r2SCAN gives HfCoZn in P$\bar{6}$2m a net spin moment (with spin-orbit coupling) of 0.17 μB per formula unit.
r2SCAN predicts that WNi6Rh in I4/mmm has a net spin moment (with spin-orbit coupling) of 2.25 μB per formula unit.
r2SCAN gives Ba$_{2}$Zn$_{5}$Sn in Cmcm a net spin moment (with spin-orbit coupling) of 0.50 μB per formula unit.
r2SCAN predicts that Ta$_{3}$Co$_{8}$Al in P3m1 has a net spin moment (with spin-orbit coupling) of 12.41 μB per formula unit.